Calculated properties

When Zr5Ga3 (space group P63/mcm) is calculated with r2SCAN, the average volume per atom is 20 Å^3/atom.
When Sc4As3 (space group I-43d) is calculated with r2SCAN, the average volume per atom is 20 Å^3/atom.
We ran r2SCAN on Y2V2O7 (space group Fd-3m) and found that its average volume per atom is 11 Å^3/atom.
We ran r2SCAN on Ta4Mo3Ir (space group Pmmm) and found that its average volume per atom is 16 Å^3/atom.